{"compound": "2×1-reconstructed (100) face of silicon with one hydrogen atom chemisorbed on every dimer atom", "system": "band of the scissor of CH2 bonded to C and Si (one mode per cell) at the reacting site after the step Si-H* + Si(nPr)(OMe)3 → Si-Si(nPr)(OMe)2* + MeOH, supercell cross-section 1.2 nm²", "method": "rev-vdW-DF2", "remark": "not checked against measurements; the product may have lower forms", "IR intensity per cell with the field normal to the surface [km/mol]": 2.9}